Simulation summary

optB88-vdW run on Sc5Ru4In [P4/mmm] (remark: doubtful: it includes the strain energy of another functional's geometry) finished: E_form = -0.63 eV atom⁻¹
r²SCAN run on Cu2HgSnS2Se2 [#5], neutral Sn_Hg, 32-atom simulation cell, with respect to the elemental phases finished: formation enthalpy = 0.55 eV